DFT results

When an In atom (with a share of the trapped electrons; neighbours O at 2.11, 2.14, 2.26 and 2.27 Å; nearest metal In at 3.11 Å; 1.75 Å from the defect) at an O vacancy holding one H (charge -1; as H on metal; the missing O was bonded to 4 In; nearest metals In at 1.7 Å, In at 1.9 Å, In at 2.2 Å, In at 3.1 Å and In at 3.7 Å) in amorphous In-Ga-Zn oxide (In:Ga:Zn = 10:1:1) is calculated with HSE06 ΔSCF on r2SCAN geometries (remark: not checked against measurements; a learned potential made the glass; it may ionize in a larger cell; metals trap two of the electrons, and in HSE06 such forms are almost never as stable as charge +1; without the cell's charged background, about 0.2 eV higher per unit of positive charge), the XPS chemical shift ΔEb of the In 3d level relative to its mean in the defect-free film is -0.71 eV.
We ran r2SCAN+rVV10 on SiHMe3 adsorbed on bare Ti(0001) (coverage 0.84 per nm², reacted: split into SiC3H9 (on Ti) and H (on Ti), 1 Si-H bond opened) (remark: this method missed its lab check; the slab's magnetism is unchecked; the slab's magnetism is probably much exaggerated; other products may be lower) and found that its reactive adsorption energy from the gas (negative if exothermic) is -2.29 eV.
When an O atom (bonded to 2 Ga and 2 Zn; 3.06 Å from the defect) at interstitial H (charge -1; as a hydroxyl; nearest metals Ga at 2.3 Å, Ga at 2.4 Å, Zn at 2.6 Å, Zn at 2.6 Å and Zn at 2.6 Å) in a-InGaZnO (In:Ga:Zn = 2:1:1) is calculated with HSE06 on r2SCAN geometries (remark: such values missed their lab check; a learned potential made the glass; it may ionize in a larger cell; metals trap two of the electrons, and in HSE06 such forms are almost never as stable as charge +1), the ¹⁷O QCC (C_Q) is 2.38 MHz.
We ran optB88-vdW//rev-vdW-DF2 on the step in which adsorbed C₂H₄ and adsorbed O react to give adsorbed CH₂CH and adsorbed OH on Ni(111) (remark: the same calculation in rev-vdW-DF2 missed its lab check) and found that its Ea relative to separately adsorbed reactants is 1.30 eV.